r2SCAN-D4//ωB97X-D3(BJ) gives the gas-phase dissociative electron attachment e⁻ + MnS2 → MnS⁻ + S (remark: not checked against measurements; a ground state's spin is unsure) a minimum energy thermochemically required for the reaction at 0 K of 1.40 eV.

PBEsol on rescaled r2SCAN geometries (VASP) gives a substitutional selenium atom occupying the silicon site at the (0001) stacking fault of type I3 (T2) in Si (P63/mmc, #194) (q = 0, with respect to the same defect in the bulk) (remark: not checked against measurements) a site energy at 1.2 Å from the fault center (hexagonal stacking) of 0.089 eV and an E_seg (cubic stacking, 2.0 Å from the fault midplane) of -0.017 eV.

PBEsol on HSE06 geometries predicts that a H–C defect pair (H_i–C_O) in alpha-Al2O3 (charge 0, spin 1/2, about C1 symmetry, nucleus: Al with 5 O at 1.84 to 2.03 Å, 1 C at 1.97 Å and 1 H at 2.11 Å, 1.97 Å from the atom with the most spin) has an e²qQ/h of ²⁷Al of -8.72 MHz and an integrated spin magnetization in the atom's Voronoi volume of 0.032 electrons.

GGA-PBEsol gives the band of the rock of NH2 bonded to two Si (one mode per cell) at the reacting site before the step N-MoF5* + N2H4 → N-MoF4(NHNH2)* + HF (earlier: MoF6 binds at N-H and loses F as HF; one surface proton had also moved) on β-Si3N4(0001) with 6.0 NH2/nm² and 6.0 NH/nm² (cell area 1.5 nm²) (remark: not checked against measurements; less sure, as it couples to atoms that were held) an infrared intensity I⊥ (per cell, field perpendicular to the surface plane) of 0.9 km/mol.

r2SCAN on r2SCAN+rVV10 geometries gives reacted GaEt3 (split into C2H5Ga (on Ir and O), C2H5 (on O) and C2H5 (on Ir)) on Ir(111) with one fcc-bound O atom per four top-layer Ir atoms (2×2 periodicity) (0.98 nm⁻² coverage) (remark: other products may be lower) a Φ (with adsorbate) of 4.67 eV.

HSE predicts that a strontium–oxygen divacancy (V_Sr–V_O) in antiferrodistortive TiSrO3 (charge +1, spin 1/2, on the O site with 4 Sr and 2 Ti at a mean 2.49 Å, about C1 symmetry, nucleus: O with 2 Ti at 1.86 to 1.95 Å and 3 Sr at 2.76 to 2.84 Å, 2.68 Å from the atom with the most spin) (remark: this charge is never the stable one; some of the distortion may be the host's own) has a principal component of A(¹⁷O) with the smallest absolute value of 0.41 MHz, a ¹⁷O HFC principal value Aii (second largest in magnitude) of 1.21 MHz, a largest-magnitude principal value of the ¹⁷O hyperfine tensor of -6.87 MHz and a core-polarization contribution to the ¹⁷O isotropic hyperfine coupling constant of 1.91 MHz.

LDA gives Sc-substituted polar orthorhombic HfO2 with Sc on 6.25% of cation sites, having compensating vacancies on 1.56% and uncompensated vacancies on 1.56% of its O sites (no applied stress, random alloy modelled by one Hf30Sc2O62 SQS, single-domain, axis convention: 1 the longest axis, 3 parallel to P on the fluorite-referenced branch) (remark: not checked against measurements) an elastic tensor component C11 of 409 GPa, an elastic tensor component C22 of 396 GPa, an elastic tensor component C33 of 390 GPa, an elastic tensor component C23 of 137 GPa, an elastic tensor component C13 of 134 GPa and an elastic tensor component C12 of 168 GPa.

LAK on r2SCAN geometries gives an O atom (bonded to 1 Ga and 3 Zn; 3.43 Å from the defect) at interstitial H (charge +1; as a hydroxyl; nearest metals Ga at 2.3 Å, Zn at 2.6 Å, Ga at 2.7 Å, Zn at 2.9 Å and Zn at 3.1 Å) in Ga-Zn-O in the amorphous phase (Ga:Zn at. ratio 1:5) (remark: such values missed their lab check; a learned potential made the glass) a ¹⁷O NMR quadrupolar coupling parameter C_Q of -2.46 MHz.

transition-state theory with Eckart tunneling on ωB97M-V//ωB97X-D3(BJ) gives the vapor-phase conversion of SiH2I2 and SiH3N(CH3)2 into SiHI2N(CH3)2 and SiH4 by exchange of ligands (remark: not checked against measurements; part of the path wasn't followed, so the barrier may be higher) a log10 of the high-pressure-limit rate constant (cm³ molecule⁻¹ s⁻¹) at 100 °C of -26.6, a log10 of the high-pressure-limit rate constant (cm³ molecule⁻¹ s⁻¹) at 200 °C of -24.4, a log10 of the high-pressure-limit rate constant (cm³ molecule⁻¹ s⁻¹) at 300 °C of -22.9 and a log10 of the high-pressure-limit rate constant (cm³ molecule⁻¹ s⁻¹) at 400 °C of -21.9.

scalar-relativistic ωB97M-V predicts that the isolated neutral Cr–Hg diatomic system (lowest state found, E(AB) − E(A) − E(B)) (remark: not checked against measurements) has an interatomic potential at 2.2 Å of 1.187 eV, an interatomic potential at 2.4 Å of 0.314 eV and an interatomic potential at 2.6 Å of -0.035 eV.

ωB97M-V/C-PCM//B3LYP-D4 predicts that the Si–Si bond-breaking reaction between HF2⁻ and Si(GeH3)(SiH3)(OH)-SiH3, a cluster model for SiGe, in water (3 additional explicit water molecules, 1 M etchant, associative pathway, not the lowest path found) (remark: this method missed its lab check) has a Gibbs energy of activation at 25 °C taken as the largest increase from the reactants or any preceding minimum of 74.2 kJ mol⁻¹.

r²SCAN gives Cu-decorated Σ7 (21-30)[0001] STGB of HCP Ru (replacing Ru, 3.28 solute atoms per nm²) (remark: the solute changed the boundary's structure) a shortest Cu–Ru interatomic distance of 2.38 angstrom, a Bader charge qB of the Cu impurity of 0.01 e and a change in grain boundary normal expansion with respect to the clean boundary of -0.16 angstrom.